First-principles data

crystal, space group, case, method, remark, cell spin magnetic moment [μB], highest spin moment of any atom [μB]
beta-BeO, -, "antimony atom occupying a beryllium lattice site (Sb(Be)), 1 in 32", r2SCAN+D3(BJ)-ATM, -, 1, 0.155
chalcopyrite CdSiAs2, -, "manganese atom occupying a cadmium lattice site (Mn(Cd)), 1 in 8", PBEsol, -, 5, 4.067
monoclinic wolframite ScNbO4, -, "calcium atom occupying a scandium lattice site (Ca(Sc)), 1 in 4", PBEsol, -, 0.999, 0.090
thortveitite (Sc2Si2O7), "C2/m, #12", "lithium atom occupying a silicon lattice site (Li(Si)), 1 in 6", r2SCAN, -, 3, 0.625
InAl2P3, "R3, #146", "neutral vacant phosphorus site (Va(P)) (site 3 of 4), 48-atom cell", r2SCAN+D3(BJ)-ATM, -, 1, 0.080
In2Ga4P5As, P3m1, "Pb substituting for Ga (site 2 of 4), 6.25% Pb", PBEsol+D3(BJ), "doubtful: the moment doesn't fit the electron count, so bands are partly filled on this k-mesh", 0.538, 0.063
CdGa2Se2Te2, "P1, #1", "lead atom occupying a gallium lattice site (Pb(Ga)) (site 1 of 2), 10% Pb", PBEsol, -, 0.992, 0.124
β-BiNbO4, -, "iridium atom occupying a niobium lattice site (Ir(Nb)) (site 1 of 2), 1 in 4", BEEF-vdW, -, 1.999, 1.003
Mg4Zn3O7, "R3, #146", "silver atom occupying a zinc lattice site (Ag(Zn)), 1 in 6", TPSS, -, 1, 0.399
CsPH, "P1, #1", "neutral vacant hydrogen site (Va(H)) (3-fold site), 36-atom cell", r2SCAN+D4, -, 1, 0.233
RbK2Cu3As2, "R-3m, #166", "tin atom occupying an arsenic lattice site (Sn(As)), 1 in 8", WC, doubtful, 0.391, 0.136
CaGeO3, "R-3, #148", "neutral vacant calcium site (Va(Ca)), 40-atom cell", LAK, -, 2, 0.348